Computed values

Compound & Space group & System & Theory & Remark & Result \\
\hline
interstitial F in a stack of monoclinic HfO2(010) between TiN(001) electrodes & - & 2.3 Å inside the electrode from interface 1, 9.4×10¹³ per cm² & LAK & one site in one model; the defect moves or rebonds away from this site & Q$_{Bader}$(F) -0.87 e \\
CH$_2$NC(CH$_3$)NC* → CH$_3$CNCH$_2$* + CN* over Ni-terminated δ-Ni$_2$Si (100) (b < a < c) & - & - & r2SCAN+rVV10//rev-vdW-DF2 & not checked against measurements & reaction energy E$_{rxn}$, non-interacting separate adsorbates -0.54 eV \\
vacuum-separated Hf$_{0.5}$Zr$_{0.5}$O$_2$ ($\bar{1}$01) slab containing 8 cation layers and constructed from the monoclinic structure (space group P21/c) & - & alternating Hf and Zr planes, +1.5% biaxial strain, clean surfaces & r2SCAN+rVV10 & not checked against measurements & ECN of cation layer 1 from each surface, averaged over the two sides 4.8; ECN of cation layer 2 from each surface, averaged over the two sides 6.7; ECN of cation layer 3 from each surface, averaged over the two sides 7.0; ECN of cation layer 4 from each surface, averaged over the two sides 6.7 \\
dissociation of CoOBr into CoBr and O in the gas phase & - & - & CCSD(T)//ωB97X-D3(BJ) & not checked against measurements & bond strength (BDE, 0 K) 4.43 eV \\
TiCl4 adsorbed on fluorinated α-Al2O3(1-102), with 8.2 terminal F and 8.2 bridging F per nm² & - & coverage 0.82 per nm², intact & r2SCAN+rVV10 & the surface is metastable, as it has a lower form; at best metastable, as a reacted form is lower in r2SCAN+rVV10; a bond of the surface opens & Bader net charge on the adsorbed molecule or its fragments 0.02 e; shift in the local vacuum level above the surface upon adsorption -1.45 eV \\
an isolated pair of neutral He and Br atoms & - & lowest electronic state found, classical scattering by the repulsive part of the potential, by centre-of-mass energy & scalar-relativistic Hartree-Fock & not checked against measurements & momentum-transport cross section for collisions at 100 eV 1.47 Å²; momentum-transport cross section for collisions at 300 eV 0.717 Å²; momentum-transport cross section for collisions at 1000 eV 0.263 Å²; momentum-transport cross section for collisions at 3000 eV 0.0938 Å² \\
InGaZnO4 & P2/m & Li on Zn's site next to interstitial H, Ga and Zn ordered in rows, charge +1, spin 1/2, about C1 symmetry, nucleus: O with 2 Ga at 1.91 to 2.11 Å and 2 Zn at 1.97 to 2.02 Å, 2.65 Å from the atom with the most spin & HSE06 & - & ¹⁷O principal hyperfine coupling constant (smallest in magnitude) 2.35 MHz; oxygen-17 hyperfine interaction tensor eigenvalue with the middle absolute value 2.41 MHz; oxygen-17 hyperfine interaction tensor eigenvalue farthest from zero -28.7 MHz; core-polarisation term of the isotropic ¹⁷O HFCC 8.61 MHz \\
ZnS(110) (B3 structure) with a partially dissociated H$_2$S layer (1:1 with surface Zn, one-third present as SH + H) & - & band of the S-H stretch of SH2 bonded to Zn (mixed with the S-H stretch of SH bonded to Zn; the highest in wavenumber of 6 such; one mode per cell), 1.2 nm² per periodic cell & rev-vdW-DF2 & not checked against measurements & IR band intensity per simulation cell (electric field along the surface normal) 0.0 km/mol \\
reaction Ir(NH$_2$)(g) + e⁻ → Ir⁻(g) + NH$_2$(g) & - & - & r2SCAN-D4//ωB97X-D3(BJ) & not checked against measurements & thermochemical threshold E$_{th}$(0 K) 1.61 eV \\
Ir(110)/wz-AlN(0001)/Ir(110) heterostructure under short-circuit conditions & - & t$_{FE}$ = 8 cation layers, Ir (FCC) strained to match the FE, single domain, abrupt metal/FE interfaces & PBEsol with a finer k-mesh on r2SCAN+rVV10 geometries & the same calculation in r2SCAN+rVV10 missed its lab check; includes any change in the interface's bonding & n-type SBH difference between polarization states (away from minus toward the electrode) 0.48 eV \\
clean (110) facet of W & - & reaction Mo(CO)6 → Mo(CO)5* + CO* at a full inhibitor layer of ethanethiol (bound by EtSH → C2H5S* + ½ H2; 6.1 per nm²), less one molecule per cell,, in-plane cell area 1.48 nm² & optB88-vdW//r2SCAN+rVV10 & not checked against measurements; the inhibitors move aside, over an unknown barrier; the top may be a constrained point on the way into the layer & transition-state energy referenced to the reactants at infinite separation -0.16 eV; change in transition-state energy due to the inhibitor (inhibited − uninhibited, most favorable site on each) 4.34 eV \\
cubic BAs & F$\bar{4}$3m & substitutional Sb impurity at the B site (Sb$_{\mathrm{B}}$), net charge +1, 1 unpaired e⁻, 1E20 defects/cc, free-carrier scattering omitted & r2SCAN + T-matrix and Boltzmann transport & this method missed its lab check on dopants that give free carriers; leaves out scattering by the defect's spin or reorientation & 300 K lattice thermal conductivity with phonon MFPs boundary-limited to 20 nm 17.5 W/mK; 300 K lattice thermal conductivity with phonon MFPs boundary-limited to 100 nm 41.9 W/mK; 300 K lattice thermal conductivity with phonon MFPs boundary-limited to 1000 nm 69.5 W/mK \\
elementary step Ru(CH$_2$C(CH)CH$_2$)(CO)$_3$* → Ru(CO)$_3$* + CH$_2$C(CH)CH$_2$* over the Ru(10$\bar{1}$5) slab & - & - & RPBE//rev-vdW-DF2 & this method puts whole depositions too far uphill & reaction energy E$_{rxn}$, non-interacting separate adsorbates -0.42 eV \\
gaseous VI4 & - & name: vanadium tetraiodide & CCSD(T)//ωB97X-D3(BJ) & not checked against measurements; a large triples correction & ionization energy without geometry relaxation 7.62 eV; AIE 7.78 eV; adiabatic electron affinity 3.82 eV \\
Ca/Si co-substituted wurtzite AlN with cation-site fractions of 16.7% Ca and 16.7% Si & - & zero stress, single Al$_{32}$Ca$_8$Si$_8$N$_{48}$ SQS, lowest-energy unconstrained switching path found, 48 f.u. reversed & HSE06 on r2SCAN+rVV10 geometries & not checked against measurements & energy barrier for polarization reversal 63.3 meV per formula unit \\
nitrogen substituting for oxygen in amorphous indium gallium zinc oxide (In:Ga:Zn = 2:2:1) & - & O site with initial bond lengths O–In = 2.12, 2.19, 2.25 Å and O–Zn = 2.13 Å & HSE06 (relaxed in HSE06) & a learned potential made the glass; not checked against measurements, and a related check on crystals missed; one site in one model & (+1/0) level's depth below the conduction band minimum 0.53 eV; (0/-1) level's depth below the conduction band minimum 1.16 eV; (+1/-1) level relative to the valence band maximum 1.61 eV; (+1/0) level relative to the valence band maximum 1.93 eV; (0/-1) level relative to the valence band maximum 1.30 eV \\